Computed values

Within r²SCAN+rVV10, the (010) surface of orthorhombic Ag2 Au1 S4 Ta1 (space group Pmn2$_1$) is found to have a surface energy of 0.35 J/m2.

monoclinic S2 Sb1 (space group P2$_1$/c) was studied in r²SCAN+rVV10, where its shear modulus equals 19 GPa and its Young's modulus equals 45 GPa.

cubic Mn3 S4 V1 (space group Pm$\bar{3}$m) (temperature: 300, grain: 20) was studied in r²SCAN+rVV10, where its share of the heat-carrying phonons' scattering that is by four-phonon collisions at 300 K by the Boltzmann equation in r2SCAN equals 18.9 % and its free path beyond which half of the heat is carried at 300 K by the Boltzmann equation in r2SCAN equals 148.4 nm.

orthorhombic As2 Rb2 Ru1 (space group Ibam) was studied in DFT (r2SCAN), where its formation energy equals -0.43 eV/atom.

half-Heusler LiZnP was studied in DFT (r2SCAN), where its density equals 3.69 g/cm³, its energy above competing phases equals -132 meV/atom and its cohesive energy equals 2.80 eV/atom.

rhombohedral As2 Ga1 Na1 Si3 (space group R3m) was studied in hybrid DFT (HSE06), where its calculated band gap equals 0.22 eV.

Be3Sn2P4Se (space group Cmc21) was studied in DFT (r2SCAN), where its magnetic moment equals 0.00 μB/atom.

Within DFT (PBEsol), rhombohedral In7 N1 Nb2 (space group R$\bar{3}$m) is found to have a formation energy of -0.25 eV/atom.

The (20$\bar{2}$5) surface of rhombohedral Ca2 In1 Pt3 (space group R$\bar{3}$m) was studied in DFT (PBEsol), where its surface energy equals 1.22 J/m2.

Within r²SCAN+U, orthorhombic Ni1 O3 Ra1 (space group Cmc2$_1$) is found to have a formation energy of -1.48 eV/atom.

rhombohedral O9 Sr11 (space group R$\bar{3}$m) was studied in r²SCAN+rVV10, where its volume equals 19.8 Å³/atom.

rhombohedral Cs1 O8 Ta3 (space group R$\bar{3}$m) was studied in hybrid DFT (HSE06), where its calculated band gap equals 4.54 eV.

monoclinic Ir1 O9 V3 (space group C2/c) was studied in r²SCAN+U, where its bulk modulus equals 47 GPa.

Within r²SCAN, for the best-conducting or the mean polarisation, cubic Ge5 K20 Na1 O4 (space group F$\bar{4}$3m) (remark: above a zero of ε1 at 2.15 eV that is too damped to count) is found to have an energy of the lowest plasmon for the best-conducting or the mean polarisation of 3.74 eV.

cubic Be2 Pd1 Rh1 (space group Fm$\bar{3}$m) (wavelength: 633, thickness: 10) was studied in PBEsol, from the optical spectrum, where its plasma energy of the free electrons equals 6.75 eV.

Within HSE06 with spin-orbit coupling where it matters, over all directions, orthorhombic As2 Cs1 In1 Zn1 (space group Pnma) (carriers: electrons) is found to have an electron effective mass of 0.07 m_e.

Within r²SCAN+rVV10, zircon-type ScVO$_4$ (space group I4$_1$/amd) is found to have a magnetic moment of 0.00 μB/atom.

Within r²SCAN+U, rhombohedral Mg1 Mn1 O6 Ti2 (space group R3) is found to have a share of the positive part of the expansion at 300 K that modes with a negative Grüneisen parameter cancel, by r2SCAN+U of 0.00 % and a mean linear thermal expansion at 300 K in the full quasi-harmonic approximation by r2SCAN+U of 8.4 10⁻⁶/K.

triclinic Ge1 O6 Ti1 W1 (space group P1) was studied in r²SCANh, where its magnetic moment equals 0.00 μB/atom.

Within rev-vdW-DF2, rhombohedral As2 Cl2 Zn1 (space group R$\bar{3}$m) is found to have a calculated band gap of 1.51 eV.

orthorhombic O3 Sc2 (space group Pna2$_1$) was studied in DFT (r2SCAN), where its formation energy equals -3.76 eV/atom. In the lab, O3 Sc2 (cubic, Ia-3) shows a formation enthalpy of -1909 kJ/mol.

MgHf3S6 (space group R-3) was studied in r²SCAN+rVV10, where its formation energy equals -1.75 eV/atom.

rhombohedral Sc1 Se2 Tl1 (space group R$\bar{3}$m) (temperature: 300) was studied in r²SCAN+rVV10, where its lattice thermal conductivity in its best direction at 300 K by the Boltzmann equation in r2SCAN equals 1.96 W/(m K), its mean lattice thermal conductivity with one isotope of each element at 300 K by the Boltzmann equation in r2SCAN equals 1.77 W/(m K), its share of the heat-carrying phonons' scattering that is by four-phonon collisions at 300 K by the Boltzmann equation in r2SCAN equals 23.5 %, its free path beyond which half of the heat is carried at 300 K by the Boltzmann equation in r2SCAN equals 5.2 nm, its lattice thermal conductivity along a at 300 K by the Boltzmann equation in r2SCAN equals 1.96 W/(m K) and its lattice thermal conductivity along b at 300 K by the Boltzmann equation in r2SCAN equals 1.96 W/(m K).

BaLaThCu3Sb4 (space group Cc) was studied in hybrid DFT (HSE06), where its calculated band gap equals 0.65 eV.